Computed values

When Hf₂FeIr₂CoGa₂ (P4̄m2, tetragonal) is calculated with DFT (PBEsol) (remark: without LO-TO splitting), the highest-frequency Γ mode without LO–TO splitting is 221 cm^-1.
We ran DFT (PBEsol) on Pt5Zn (P4/mmm) (remark: without LO-TO splitting) and found that its highest-frequency Γ mode without LO–TO splitting is 216 cm^-1.
We ran DFT (PBEsol) on Ti₂Nb₂MoNi (P4mm, tetragonal) (remark: without LO-TO splitting) and found that its highest-frequency Γ mode without LO–TO splitting is 279 cm^-1.
We ran rVV10 on CuOI (Pna2₁, orthorhombic) (remark: without LO-TO splitting) and found that its highest-frequency Γ mode without LO–TO splitting is 640 cm^-1.
We ran DFT-LDA on BaMnAl6 (P4/mmm) (remark: without LO-TO splitting) and found that its highest-frequency Γ mode without LO–TO splitting is 344 cm^-1.
We ran DFT (PBEsol) on Nb₃W₆Mo₂ (C2/m, monoclinic) (remark: without LO-TO splitting) and found that its highest-frequency Γ mode without LO–TO splitting is 260 cm^-1.
We ran EAM (force field) on CuAg (P21/m) (remark: doubtful; without LO-TO splitting) and found that its highest-frequency Γ mode without LO–TO splitting is 204 cm^-1.
When Y₄Pd₃Pt (P4/mmm, tetragonal) is calculated with MACE-MPA-0 (machine-learned potential) (remark: without LO-TO splitting), the highest-frequency Γ mode without LO–TO splitting is 150 cm^-1.